HSE06+D3 run on PtS2Cl2 (C2/m, #12), +0.8% uniaxial strain along [010] finished: lattice constant a = 13.83 angstrom, unit-cell parameter b = 3.612 angstrom, c-axis lattice parameter = 4.298 angstrom, ρ_calc = 5.165 g/cm3, avg. NN distance rNN = 2.212 angstrom, shortest S nearest-neighbour distance = 2.063 angstrom
PET-OMat-S (machine-learned potential) run on MoCr2Al (Fm-3m) finished: longitudinal wave velocity of the polycrystalline aggregate = 6.510 km s⁻¹, shear sound speed (polycrystalline) = 3.890 km s⁻¹, elastic Debye temperature θD = 535.4 K
r²SCAN run on InGaPSb (Pmm2, #25), +1% biaxial strain in the (100) plane finished: E_strain = 1.946 meV atom⁻¹, mean biaxial stress (tension positive) = 1.215 GPa
r2SCAN+D3(BJ)-ATM run on Ba2Ta2O7 (Imma), +3.6% shear strain between [001] and [010] finished: calculated minimum direct energy gap = 3.626 eV
r²SCAN run on Cd2AsBr (I-42d, #122) finished: cell volume per atom = 31.3 Å³ per atom
PBEsol run on Al4N3P (Pm), -1.5% biaxial strain in the (001) plane finished: calculated band gap = 0.38 eV
PBEsol run on CsAg2ScP2O8 (P-3m1, #164) finished: cell volume per atom = 13.6 Å³ per atom
HSE06 run on MgZrPtAg (F-43m, #216) finished: calculated band gap = 0.00 eV
HSE06 run on YPbGe (Pm) (remark: doubtful) finished: electronic density of states near the Fermi level (within about 0.4 eV) = 0.374 states/eV per atom
r²SCAN run on CdHgZn2Se4 (P3m1), +2.25% shear strain between [11-20] and [1-100] finished: E_strain = 0.744 meV atom⁻¹, shear stress τ = 0.410 GPa
rVV10 run on Na (Im-3m, #229), -0.75% biaxial strain in the (111) plane (remark: doubtful: the k-mesh, or the interpolation on it, may be too coarse) finished: E_strain = 0.411 meV atom⁻¹
r²SCAN run on ZrSi (Fm-3m, #225) finished: ΔEf = -0.75 eV/atom [lab value: ZrSi (orthorhombic): formation enthalpy = -35.4 kcal/mol]